Simulation summary

- adsorbate-free Y2O3(111) in the bixbyite structure, surface Y atom (bonded to 5 O, and to Cl of the adsorbate; 1.1 Å below the adsorbate-free surface's top heavy atom; Y-O 2.17 to 2.55 Å, Y-adsorbate Cl 2.91 Å) beside reacted HfCl4 (split into Cl3Hf (on O and Y) and Cl (on Y)), coverage 0.52 per nm²: r2SCAN on r2SCAN+rVV10 geometries (remark: other products may be lower) net Bader charge of the yttrium atom in the ground state 2.20 e, final-state partial charge on Y from Bader analysis, including the charge of the core hole 2.49 e